According to r²SCAN+rVV10, the etch step (*N)2(*NH)SiF + HF(g) + HF(g) → (*N)(*NH)SiF2 + *NH + HF(g) (HF breaking the Si-N back bond (to *N), with a second HF as the proton's relay) on amorphous Si3N4 surface with 4.3 F/nm² and 4.3 NH/nm² (cleavage of the 1.80 Å bond of the Si initially coordinated by F at 1.59 Å and N at 1.69, 1.80 and 1.84 Å, cell area 1.16 nm²) (remark: one patch of a glass that a learned potential made; one site of one small amorphous model; the surface is metastable, as it has a lower form) has a highest occupied orbital energy of the initial slab on the absolute vacuum scale of -6.24 eV, an E_LUMO (slab, before reaction, vs. vacuum) of -2.20 eV, a change in surface-normal dipole per cell at the TS vs. the pre-reaction surface (outward positive) of -0.38 e Å and a q_Hirshfeld(reacting N, TS) of -0.25 e. According to r²SCAN+rVV10, the reaction O-WF5* + H2Se → O-WF4(SeH)* + HF (co-reactant's ligand exchange; following O-H* + WF6 → O-WF5* + HF; the grafted W is bonded to one O of the surface) on α-cristobalite SiO2(101) with 4.9 single silanols per nm² (1.63 nm² cell) has an E_HOMO − E_vac of the slab after the reaction step with any gaseous product removed of -7.37 eV, a slab ε_LUMO referenced to the vacuum level (after the step, any evolved gas removed) of -5.18 eV and an outward dipole of the supercell after the reaction and removal of any gaseous by-product, minus that of the pre-reaction surface of -0.10 e Å. At the r²SCAN+rVV10 level, the etch step Cl2(g) → Cl (on a further Si) + Cl (on a further Si), with the surface's Si-Si and Si-Si parted, and Si-F formed (the first reaction of Cl2 near the Si-Si back bond of (*Si)SiF3; once the site has reacted with 2 F2) on F-Si(111) surface with each top Si atom singly terminated (1.15 nm² supercell) (remark: an adsorbed atom starts beneath the surface; its k-points omit Γ, so the gap may be too wide) shows a highest occupied orbital energy of the initial slab on the absolute vacuum scale of -7.06 eV and an E_LUMO (slab, before reaction, vs. vacuum) of -5.55 eV. According to r²SCAN+rVV10, the etch step (*Ge)(*GeH)GeF2 + HF(g) + HF(g) → (*Ge)GeF3 + *GeH2 + HF(g) (HF breaking the Ge-Ge chain bond, with a second HF as the proton's relay; once the site has reacted with 1 HF) on H-Ge(110) surface with each top Ge atom singly terminated (1.36 nm² supercell) (remark: its k-points omit Γ, so the gap may be too wide) has a highest occupied orbital energy of the initial slab on the absolute vacuum scale of -5.24 eV, an E_LUMO (slab, before reaction, vs. vacuum) of -3.19 eV and an E_HOMO − E_vac of the slab (after the step, any gaseous product desorbed) of -5.50 eV.